First-principles data

Calculations on 2H-MoTe2:Re (P63/mmc, 12.5% Mo-site substitution, [Re] = 1.6×10²¹ cm⁻³) (bulk, supercell with neutral dopants, fixed undoped r2SCAN+rVV10 lattice, Wyckoff site symmetry mm2, spin-orbit coupling omitted) with r2SCAN on r2SCAN+rVV10 geometries (remark: not checked against measurements; another form is close in energy, and other methods may prefer it) yield a magnetic moment per dopant of 0.97 μB, a magnetic moment on Re of 0.43 μB and a magnetic moment on Re's neighbors of -0.02 μB.